{"formula": "copper (Cu)", "sg": "Fm-3m", "case": "interstitial N paired with Zn substituting for Cu, supercell of 108 sites, pair distance 1.99 Å, 4 shared host neighbours, N with 5 neighbouring Cu", "xc": "PBEsol on rescaled r²SCAN geometries", "remark": "not checked against measurements", "binding energy of the complex (positive if association is favoured) [eV]": -0.113}
{"formula": "diamond cubic silicon", "sg": "Fd-3m", "case": "hydrogen-carbon pair (H(i)–C(Si)), charge 0, spin 1/2, about C3v symmetry, nucleus: Si with 4 Si at 2.35 to 2.36 Å, 5.68 Å from the atom with the most spin, mean of 3 alike", "xc": "HSE06", "site spin magnetisation (Voronoi-cell integration) [electrons]": 0.021, "Ns↑ − Ns↓ in the atom's PAW sphere [electrons]": 0.003, "atomic p spin population ρp (PAW sphere) [electrons]": 0.007}
{"formula": "hexagonal lanthanum oxide", "sg": "P-3m1", "case": "argon interstitial (Ar(i))", "xc": "r2SCAN", "argon Bader net charge at a total defect charge of 0 [e]": -0.05}
{"formula": "Ti(CH3)(NH3)Cp2 adsorbed on N/Ti-terminated TiN(100)", "xc": "r²SCAN+rVV10//rev-vdW-DF2", "remark": "the same calculation in rev-vdW-DF2 missed its lab check", "energy of formation from Ti(s), CH4(g), NH3(g) and H2(g) [eV]": 10.56}
{"formula": "carbon-doped germanium (Fd-3m) with a substitutional dopant concentration of 2.0×10²⁰ cm⁻³ (0.463 at.%)", "case": "periodic neutral impurities, r2SCAN lattice of the undoped host, spin-orbit coupling neglected, conduction band minimum taken at the L point", "xc": "r2SCAN", "remark": "not checked against measurements", "doping-induced shift of the lowest level of the split conduction band edge [eV]": -0.116, "spectral weight carried by the lowest level arising from the conduction-band-edge splitting [%]": 22, "shift with doping of the next-to-lowest level of the split conduction band minimum (CBM) [eV]": -0.008, "spectral weight of the second-lowest sublevel of the split CBM [%]": 74}
{"formula": "SiF2CH3 adsorbed on the Si-terminated NiSi2(111) surface", "xc": "rev-vdW-DF2", "remark": "this method missed its lab check", "ΔEf [CH4(g)/SiH4(g)/HF(g)/H2(g) reference] [eV]": -3.01}
{"formula": "wurtzite AlN doped with In (8.33% of all cation sites), with the dopants filling adjacent c-planes in sequence", "case": "relaxed lattice, Al44In4N48 simulation cell, single ferroelectric domain", "xc": "r²SCAN+rVV10", "remark": "not checked against measurements", "piezoelectric tensor element e33 [C m⁻²]": 1.42, "piezoelectric tensor element e31 [C m⁻²]": -0.59, "piezoelectric tensor element e15 [C m⁻²]": -0.35, "effective piezoelectric stress coefficient e31,f of a clamped film [C m⁻²]": -0.99}
{"formula": "Σ7 (321)[-111] symmetric tilt grain boundary in CsCl-type IrAl", "xc": "PBEsol + Landauer transport", "remark": "the same calculation in r2SCAN missed its lab check on pure metals' clean boundaries", "Sharvin-corrected specific resistance [fΩ m²]": 5.70, "average electron reflection coefficient [%]": 65.1, "Landauer conductance divided by cross-sectional area [×10¹⁵ S/m²]": 0.1142}